Task: estimate the PW91 result for a (0001)-oriented film of Pb (≈15 Å thick, Pb → Sn substitution at the outermost Pb sites).
Answer: mean density of states in a window of roughly ±0.2 eV centred on E_F 0.676 states/eV per atom

Q: What does GGA-PBE give for a (110) film of PtGa (about 10 Å thick)?
A: The mean density of states in a window of roughly ±0.2 eV centred on E_F is 0.368 states/eV per atom.

Task: estimate the GGA-PBEsol result for a (110) film of IrAl (about 11 Å thick).
Answer: mean density of states in a window of roughly ±0.2 eV centred on E_F 0.326 states/eV per atom

Task: estimate the r²SCAN result for a (100)-oriented surface of CaBe₂Ge₂ (calcium beryllium germanide) in P4/nmm, tetragonal (8.1 Å thick film) (remark: doubtful).
Answer: mean density of states in a window of roughly ±0.2 eV centred on E_F 0.241 states/eV per atom

Task: estimate the r²SCAN result for the intermetallic LiLu₂Pt (110) surface in Fm-3m, cubic (4.8 Å thick film).
Answer: mean density of states in a window of roughly ±0.2 eV centred on E_F 1.075 states/eV per atom

Q: What does GGA-PBE give for the O3-MoLiO₂ (11-20) surface (6.9 Å thick film) (remark: doubtful)?
A: The mean density of states in a window of roughly ±0.2 eV centred on E_F is 0.162 states/eV per atom.

Q: What does LDA give for a (0001)-oriented film of Ni (≈8 Å thick, Ni → Cu substitution at the outermost Ni sites)?
A: The mean density of states in a window of roughly ±0.2 eV centred on E_F is 1.190 states/eV per atom, the spin polarisation in the vicinity of the Fermi level is -56.16 % and the maximum local spin moment is 0.366 μ_B.

Task: estimate the GGA-PBE result for the intermetallic NbW₂Mo₂ (010) surface in Cm, monoclinic (6.8 Å thick film).
Answer: mean density of states in a window of roughly ±0.2 eV centred on E_F 1.038 states/eV per atom

Q: What does r²SCAN give for a (001)-oriented surface of LaMnSi₂ (lanthanum manganese silicide) in Cmcm, orthorhombic (4.0 Å thick film)?
A: The mean density of states in a window of roughly ±0.2 eV centred on E_F is 0.482 states/eV per atom, the spin polarisation in the vicinity of the Fermi level is -18.09 % and the maximum local spin moment is 3.734 μ_B.

Q: What does GGA-PBEsol give for a (100) film of InAl6 (about 14 Å thick ({221} on the underlying cubic axes), with Ga for the outermost Al)?
A: The mean density of states in a window of roughly ±0.2 eV centred on E_F is 0.421 states/eV per atom.

Task: estimate the rVV10 result for a (111)-oriented film of intermetallic TiPt₃ (≈9 Å thick, Pt → Pd substitution at the outermost Pt sites).
Answer: mean density of states in a window of roughly ±0.2 eV centred on E_F 0.660 states/eV per atom

Task: estimate the GGA-PBEsol result for a (0001)-oriented film of Co (≈12 Å thick, Co → Ir substitution at the outermost Co sites).
Answer: mean density of states in a window of roughly ±0.2 eV centred on E_F 1.023 states/eV per atom, spin polarisation in the vicinity of the Fermi level -26.83 % and maximum local spin moment 1.756 μ_B

Task: estimate the GGA-PBE result for the (10-10) surface of MoP in P63/mmc (11.1 Å film).
Answer: mean density of states in a window of roughly ±0.2 eV centred on E_F 0.515 states/eV per atom

Q: What does WC give for a (100)-oriented film of intermetallic W₃Mo₂ (roughly 13 Å in thickness, a {211} face of the cubic parent, outermost tungsten substituted with tantalum)?
A: The mean density of states in a window of roughly ±0.2 eV centred on E_F is 0.724 states/eV per atom.

Task: estimate the PBE+D3 result for a (001)-oriented film of intermetallic MgAg₂ (~10 Å thick ({0001} of the parent hexagonal lattice), outermost Ag replaced by Hg) (remark: doubtful: the cells may differ in a second way, such as a distortion that only some of them made, so their differences needn't come from the stated change).
Answer: mean density of states in a window of roughly ±0.2 eV centred on E_F 0.344 states/eV per atom

Task: estimate the LDA result for the orthorhombic SnPd (010) surface (8.0 Å thick film).
Answer: mean density of states in a window of roughly ±0.2 eV centred on E_F 0.445 states/eV per atom

Q: What does PW91 give for a (100)-oriented surface of ZrPtSi₂ (zirconium platinum silicide) in Pmn2₁, orthorhombic (8.2 Å thick film)?
A: The mean density of states in a window of roughly ±0.2 eV centred on E_F is 0.370 states/eV per atom.

Task: estimate the r²SCAN+D3(BJ) result for a (11-20)-oriented surface of ScGa₃C₃ (scandium gallium carbide) in P-6m2, hexagonal (3.4 Å thick film).
Answer: mean density of states in a window of roughly ±0.2 eV centred on E_F 0.453 states/eV per atom

Task: estimate the GGA-PBE result for the intermetallic Ag₂CuSn (100) surface in Pmn2₁, orthorhombic (4.7 Å thick film).
Answer: mean density of states in a window of roughly ±0.2 eV centred on E_F 0.540 states/eV per atom

Q: What does GGA-PBE give for a (010) film of TiIrSi2 (about 9 Å thick (on the ordered crystal's own axes))?
A: The mean density of states in a window of roughly ±0.2 eV centred on E_F is 0.703 states/eV per atom.

Q: What does GGA-PBEsol give for the intermetallic AgInSn (11-20) surface in P3m1, trigonal (5.1 Å thick film)?
A: The mean density of states in a window of roughly ±0.2 eV centred on E_F is 0.519 states/eV per atom.

Q: What does GGA-PBE give for a (010)-oriented surface of HfTi₃N₄ (hafnium titanium nitride) in C2/m, monoclinic (7.6 Å thick film)?
A: The mean density of states in a window of roughly ±0.2 eV centred on E_F is 0.554 states/eV per atom.

Q: What does r²SCAN give for the intermetallic Fe₂Mn (001) surface in I4/mmm, tetragonal (5.3 Å thick film)?
A: The mean density of states in a window of roughly ±0.2 eV centred on E_F is 0.695 states/eV per atom, the spin polarisation in the vicinity of the Fermi level is -40.86 % and the maximum local spin moment is 3.010 μ_B.

Task: estimate the GGA-PBE result for the NiAs-type BiPt (11-20) surface (8.7 Å thick film).
Answer: mean density of states in a window of roughly ±0.2 eV centred on E_F 0.527 states/eV per atom